## K2NpCl6 (No. 12)
r²SCAN+U results
size of the spin moment per neptunium atom with spin-orbit interaction included: 2.73 Bohr magnetons
net μ_spin (SOC): 2.87 μB per formula unit